Compound	Symmetry	System	Functional	Remark	Result	experiment
NiSe	R3m, no. 160	-	LAK	doubtful: it includes the strain energy of another functional's geometry	energy of formation -0.25 eV/atom	NiSe (phase not stated): formation enthalpy -74.9 kJ/mol, or -0.388 eV/atom (298 K)
PbHgTe2	-	sheet, two layers, parallel, Te over a hollow	HSE06	doubtful: the k-mesh, or the interpolation on it, may be too coarse	calculated band gap 0.65 eV	-
VS2	-	sheet	PBEsol	-	largest spin moment on one atom 0.557 μB	-
MoGeSi	I4mm	-	SevenNet-l3i5 (machine-learned potential)	-	bulk modulus 201 GPa	-
MnNiSTe	P3m1, no. 156	-	AM05	-	volume 16.3 Å³/atom	-
CoCuAs₂P₂	P1̄, no. 2	2 + 2 superlattice	PBE	-	density 5.742 g/cm³; mean distance to the nearest neighbour 2.289 Å; lattice constant a 3.289 Å; lattice constant b 5.342 Å; lattice constant c 5.814 Å; mean distance from As to its 4 nearest neighbours 2.401 Å	-
InTe	-	atomically thin sheet, two layers, turned 180°, Te over Te	HSE06	-	ionization energy 5.59 eV	-
PbI₂	-	atomically thin sheet, two layers, parallel, I over I	r2SCAN+D3(BJ)	-	calculated band gap 2.84 eV	-
CsRbSn₂Br₆	P4/mmm, no. 123	2 + 2 superlattice	PET-OMAD-S (machine-learned potential)	-	energy of formation -1.31 eV/atom	-
Li2HfV	Pmmm	-	PET-OMAD-S (machine-learned potential)	-	shear modulus (Hill average) 21.06 GPa; Young's modulus (Hill average) 56.31 GPa; highest zone-centre vibration of the computed cell 448.2 cm⁻¹	-
HfSTe	-	atomically thin sheet, two layers, turned 180°, Te over Te	LDA	doubtful	work function 5.02 eV	-
Sc₂ZrAs₂Se₂	Pmmm, no. 47	-	r2SCAN	-	density of states within about 0.4 eV of the Fermi level 0.332 states/eV per atom	-
CuGaSeS	I2₁2₁2₁, no. 24	1 + 1 superlattice	PBE	-	mean distance from S to its 4 nearest neighbours 2.327 Å	-
NaAlS2	P3m1	-	SevenNet-l3i5 (machine-learned potential)	-	shear modulus (Hill average) 11.28 GPa; Young's modulus (Hill average) 30.29 GPa; elastic constant C11 53.71 GPa; elastic constant C12 29.51 GPa; elastic constant C13 17.18 GPa; elastic constant C33 54.77 GPa	-
K₂PtSe₂	Immm, no. 71	-	LDA	-	volume 25.2 Å³/atom	-
BiSbSTe₂	-	atomically thin sheet, two layers, turned 180°, Te over S	PBE+D3	doubtful	electron affinity 4.32 eV	-
AlGaPAs	Pmm2, no. 25	3 + 3 superlattice	PBEsol	-	volume 21.5 Å³/atom	-
Nb₂Re	Fmmm, no. 69	-	MACE-MPA-0 (machine-learned potential)	-	energy of formation -0.12 eV/atom	-
MgCdO₂	P4̄m2, no. 115	-	PBEsol	-	bulk modulus 112 GPa	-
SrPd₂AsP	I4mm, no. 107	-	PBE	-	density of states within about 0.4 eV of the Fermi level 0.425 states/eV per atom	-
NbS₂	-	atomically thin sheet, two layers, parallel, S over S	r2SCAN	-	work function 5.49 eV	-
TaSbNb2C2S2	Pmm2	1 + 1 superlattice	SevenNet-0 (machine-learned potential)	doubtful: it relaxed to a cell whose proportions differ from the given one's by over 8%	volume 16.5 Å³/atom	-
Y₂In	P6₃/mmc, no. 194	-	SevenNet-0 (machine-learned potential)	-	energy of formation -0.41 eV/atom	-
Mg₂Zn₂S₃Se	Cm, no. 8	2 + 2 superlattice	r2SCAN	-	density 3.367 g/cm³; mean distance to the nearest neighbour 2.380 Å; lattice constant a 13.12 Å; lattice constant b 3.951 Å; lattice constant c 6.845 Å; β of the conventional cell 99.88 °	-